Calculated properties

1. Sn-doped tetragonal ZrO2 (P42/nmc) with 6.25% of the cation sites substituted, film constrained in plane to the (001) net of the polar phase, biaxially strained by -2%, own lowest-energy orientation, alloy modeled by one Zr30Sn2O64 SQS: PBEsol (remark: not checked against measurements) shortest edge of the pseudocubic cell 4.947 Å, middle edge of the pseudocubic cell 5.158 Å, longest edge of the pseudocubic cell 5.214 Å
2. amorphous GeO2, reaction Ge-O + HBr → Ge-Br + H-O of one molecule with one Ge-O bond, at one 1.74 Å bond picked for a low product, with the attacked Ge bonded to 4 O, and the leaving O to 2 Ge at an angle of 136° to the bond: rev-vdW-DF2 on r²SCAN+rVV10 geometries (remark: not checked against measurements; a learned potential made the glass) energy of the molecule beside the bond before it reacts (relative to the free gas and the empty glass) -0.41 eV
3. MgZnSe2 in P-4m2, substitutional Cd on the Mg site, ordered alloy: HSE06 only stable charge 0.00 e
4. trinickel silicide in Pm-3m, V impurity, element-rich limits at μi = μi(pure element) or where a vacancy formation energy reaches zero, other compounds neglected: PBEsol on r²SCAN geometries (remark: not checked against measurements) equilibrium activation energy of diffusion as an interstitial, from its most stable site (Ni-rich) 5.87 eV, equilibrium activation energy of diffusion as an interstitial, from its most stable site (Si-rich) 4.89 eV
5. the reaction SiBr2* → SiBr* + Br* on Si-terminated HfSi(210) (axes b < c < a): harmonic transition-state theory on r²SCAN+rVV10//rev-vdW-DF2 (remark: the same calculation in rev-vdW-DF2 missed its lab check on barriers) log10 of the forward rate constant in s⁻¹ (200 °C) 11.1, log10 of the forward rate constant in s⁻¹ (300 °C) 11.4, log10 of the forward rate constant in s⁻¹ (400 °C) 11.6, log10 of the backward rate constant in s⁻¹ (300 °C, per site at unit coverages) 9.3, log10 of the reaction probability per collision from the gas (300 °C) 0.0
6. (111) face of bare copper, ordered monolayer of the carboxylic acid C8H8O2 (R-COOH → RCOO* + ½ H2, R = benzyl), areal density 4.55 nm⁻², 2-molecule supercell: optB88-vdW on rev-vdW-DF2 geometries (remark: this kind of calculation missed its lab check; such changes were mostly too negative; noisy by about 0.05 eV) change in work function on coating -0.76 eV
7. an As dangling bond (backed by two Ga) near the interface of Al2O3 on As-terminated GaAs(001), 0.7 Å into the GaAs from interface 1, the upper As-terminated (001) face of GaAs against Al2O3, total charge 0, reaction: among the atoms of As-H + H2O, a step that breaks As-H and O-H and forms As-As, Al-O and H-H: r2SCAN (remark: one path at one site in one model; a more direct path may be much lower; not checked against measurements) forward barrier 0.34 eV, reverse barrier 1.00 eV
8. van der Waals heterobilayer of ZnBr2 (CdI2 structure) on HfSe2, antiparallel, in AbC AcB stacking, atomic planes listed from the bottom, A/B/C for anions, layers strained to share one in-plane unit cell: rev-vdW-DF2 (remark: not checked against measurements) electrostatic potential step (vacuum above minus below) 119.8 mV, interlayer shear mode of rigid layers 14.1 cm-1, interlayer breathing mode of rigid layers 28.4 cm-1
9. one Sn atom filling a monovacancy 2.3 Å beneath the Ru(10-11) surface: rev-vdW-DF2 (remark: this method missed its lab check on pure metals) substitution energy (Sn taken from solid α-Sn, Ru returned to solid Ru) 1.02 eV, segregation energy (from the like site 4.4 Å deep, negative if this site is favored) 0.24 eV
10. Si0.5Ge0.5(100)-(2×1), with one H on each dimer atom, etch step (*Ge)2(*SiH)Ge• + FNO(g) → (*Ge)2(*SiH)GeF + NO(g) (the dangling bond taking F from FNO), 1.22 nm² cell: r²SCAN+rVV10 (remark: one random arrangement of the alloy) change in the cell's outward dipole (after the step, with any gaseous product gone, from the surface before the step) -0.21 e Å
11. Q³ α-cristobalite SiO2(101) surface (4.9 SiOH nm⁻²), band of the Si-O stretch of OH bonded to Si (mixed with the bend of OH bonded to Si; motion of the slab's own bonds; 5 modes per cell) at the reacting site before the step Y-O-H* + HfCl4 → Y-O-HfCl3* + HCl (earlier: YCp3 binds at O-H and loses Cp as CpH, then H2O replaces the grafted group's Cp with OH, releasing CpH (twice)), in-plane cell area of 1.6 nm²: r²SCAN+rVV10 (remark: one OH had gained or lost an atom beforehand, which the equation doesn't show; noisy force constants) Cartesian force constant between the bond's two atoms (along the bond) 26.2 eV/Å², share of the named motion in the band 49 %
12. Ru2Al3 in I4/mmm, Li diffusion by exchange with a vacancy, on the Ru sublattice, in a pair with one Ru vacancy: optB86b-vdW on r²SCAN geometries (remark: the same calculation in r2SCAN missed its lab check; an upper bound) activation energy of diffusion at a fixed vacancy concentration 2.75 eV
13. amorphous In-Ga-Zn-O (In:Ga:Zn = 1:3:6), O atom (bonded to 1 Ga and 3 Zn; 3.42 Å from the defect) at interstitial H (charge +1; as a hydroxyl; nearest metals Zn at 2.5 Å, Zn at 2.5 Å, Zn at 2.6 Å, Ga at 3.1 Å and In at 3.6 Å): HSE06 on r²SCAN geometries (remark: such values missed their lab check; a learned potential made the glass; includes a lasting rearrangement of the glass; the sign means little, as η is near 1) quadrupole coupling C_Q of ¹⁷O -2.51 MHz
14. interstitial Zn atom in the vicinity of the a-Al2O3/a-InGa3Zn2O8 interface, 5.8 Å into the amorphous InGa3Zn2O8 from interface 1, bonded to 3 O at charge +2, Fermi level at the VBM of amorphous InGa3Zn2O8, against hcp Zn: r2SCAN (remark: one site in one model; not checked against measurements) formation energy (charge +2) -3.62 eV
15. beta-trisilicon tetranitride in P63/m, substitutional Ti on the Si site next to a N vacancy, N site, CN = 3 (Si), d_avg = 1.73 Å, M = 0 μB (q = +3), 1 μB (q = +2), metastable at q = +3: r2SCAN (remark: one charge is never the lowest (negative U); one charge would lose its carrier to a band; from an extrapolated curve; such barriers missed their lab check, and real ones can be far lower) Marcus capture barrier (hole capture at charge +2) 0.47 eV
16. Cu2Al3 in P-3m1, interstitial C next to a vacancy of Al, vacancy on the 1a Al site: r2SCAN (remark: not checked against measurements; a lower pair with a displaced host atom isn't counted; only metastable, as the same atoms are lower as a pair) formation energy relative to that of C's most stable site (extreme Cu-rich limit, where a native defect costs no energy) 1.82 eV, formation energy relative to that of C's most stable site (extreme Al-rich limit, where a native defect costs no energy) 2.61 eV, formation energy relative to that of C's most stable site (chemical potentials midway between their two extremes) 2.21 eV
17. hafnium metal in P63/mmc, Ni in an interstitial position: optB86b-vdW on r²SCAN geometries (remark: not checked against measurements) solution energy (against bulk Ni) 1.18 eV
18. N on C's site near the interface of nitrided SiO2 on the polar faces of 4H-SiC, interface 1 of nitrided SiO2 on Si-face 4H-SiC (0001), 3.8 Å into the 4H-SiC: HSE06 (remark: one site in one model; shallow levels aren't counted) stable charge across the gap of 4H-SiC 1 e
19. an extra N atom in amorphous Ta75Si25, in one cell, at the highest saddle of the easiest endless path, with nearby atoms Si 1.82, Ta 2.12, Ta 2.14, Ta 2.36, Ta 2.44, Ta 2.65 Å away, without zero-point energy: RPBE on rescaled r²SCAN geometries (remark: not checked against measurements; the glass itself settled at a site, which makes this unsure; a most stable site has a host atom moved to another place, and a lower one may have been missed; for H in metallic glasses such barriers are mostly above the measured ones; a learned potential made the glass) activation energy of diffusion 2.50 eV
20. bare CoSi2(111), ending in a Si-Co-Si trilayer, ordered monolayer of the phosphonic acid C12H27O3P (R-PO(OH)2 → RPO3H* + ½ H2, R = dodecyl): rev-vdW-DF2 (remark: this kind of calculation missed its lab check; at one density or more, a proton has passed between the heads, so the equation gives their average form; at one density or more, includes a rearrangement of the surface) packing density with the lowest energy per molecule (out of 3.28 and 4.1) 4.10 molecules/nm²
21. aluminium antimonide in F-43m, cleavage fracture on (111) planes, cleavage between adjacent Al and Sb planes spaced 2.67 Å apart: r2SCAN (remark: may depend on the slab's thickness) largest atomic magnetic moment (rigidly separated, far apart) 0.25 μB
22. hydroxylated wurtzite ZnO(0001) (5.6 bridging OH/nm²), band of the O-H stretch of hydrogen-bonded OH bonded to Hf and Zn (one mode per cell) at the reacting site after the step O-H* + HfCl4 → O-HfCl3* + HCl, in-plane cell area of 1.1 nm²: r²SCAN+rVV10 (remark: not checked against measurements; the slab has an unscreened polarization field; the product may have lower forms) infrared intensity (per cell, field normal to the surface) 20 km/mol
23. a-Ga2O3, Ga atom (neighbours O at 1.83, 1.84 and 1.87 Å; H at 1.53 Å; nearest metal Ga at 3.01 Å; 1.53 Å from the defect) at interstitial H (charge -1; as H on metal; nearest metals Ga at 1.5 Å, Ga at 2.6 Å, Ga at 2.6 Å, Ga at 2.7 Å and Ga at 3.4 Å): r²SCAN ΔSCF (remark: not checked against measurements; a learned potential made the glass; usually not the lowest form at this charge; without the cell's charged background, about 0.2 eV higher per unit of positive charge) core-level Ga 2p binding-energy shift (relative to its element's mean in the defect-free film) -0.65 eV
24. zinc blende ZnSe, substitutional In on the Zn site next to substitutional N on the Se site, charge 0, C3v symmetry, local vibrational mode: the highest of 2, mainly a stretch of In-N: RPBE at r²SCAN's lattice harmonic wavenumber (64-site cell, one k-point) 523 cm-1